Formula	System	Theory	Remark	¹⁷O quadrupolar coupling constant C_Q [MHz]
amorphous InGaZnO4 (cooled at 3 K/ps)	O atom (bonded to 3 In and 1 Zn at 1.95 to 2.45 Å), defect-free, quenched sample 2	LAK on r2SCAN geometries	such values missed their lab check; a learned potential made the glass	-2.64